DFT results

ZnBa35O36 (No. 8) by r²SCAN0 -> density 6.21 g/cm³
Lu2Ti6O15 (Cmmm) by hybrid DFT (HSE06) -> density 5.51 g/cm³, energy above competing phases 188 meV/atom
Sc2O3 (Pnma), no spin by DFT (r2SCAN) -> density 4.07 g/cm³, cohesive energy 7.07 eV/atom; vs expt.: Sc2O3 (Ia-3): density 3.864 g/cm³ (powder, given as specific gravity), cohesive energy 7.07 eV per atom (heats of formation)
Rh2TiTe7 (Pmmn) by r²SCAN+D4 -> density 7.21 g/cm³, states at Fermi level 0.362 per eV per atom
MgCa2GeO (No. 74) by DFT (r2SCAN) -> density 3.39 g/cm³, energy above competing phases 145 meV/atom, cohesive energy 4.06 eV/atom, states at Fermi level 0.06 per eV per atom
CrSiTeO8 (No. 2) by r²SCAN+rVV10 -> density 3.71 g/cm³, energy above competing phases 60 meV/atom, cohesive energy 4.84 eV/atom
Zn3BN3 (No. 123) by DFT (r2SCAN) -> density 5.70 g/cm³, cohesive energy 3.70 eV/atom, states at Fermi level 0.048 per eV per atom
PtAl7F24 (P-1) by r²SCAN0 -> density 4.05 g/cm³, energy above competing phases 29 meV/atom
CdZnSeS (Pna21) by DFT (r2SCAN) -> density 5.02 g/cm³, energy above competing phases 28 meV/atom, cohesive energy 2.85 eV/atom
Y4SbAs3 (Pm-3m) by r²SCAN+rVV10 -> density 5.65 g/cm³, energy above competing phases 48 meV/atom, cohesive energy 5.35 eV/atom, states at Fermi level 0.08 per eV per atom
Cu2Hg3BeAl2Te8 (P-4) by r²SCAN+rVV10 -> density 6.48 g/cm³, energy above competing phases 14 meV/atom, cohesive energy 2.92 eV/atom
PtNiLa3KTe3 (No. 166) by r²SCAN+D4 -> density 6.48 g/cm³, energy above competing phases 74 meV/atom, states at Fermi level 0.43 per eV per atom